Simulation summary

r2SCAN+D3(BJ) run on ZrPtS3Te (P3m1), +1% biaxial strain in the (0001) plane, other dimensions held finished: mean distance to the nearest neighbour = 2.551 Å, shortest distance from Pt to its first shell of neighbours = 2.479 Å, longest distance from Pt to its first shell of neighbours = 2.605 Å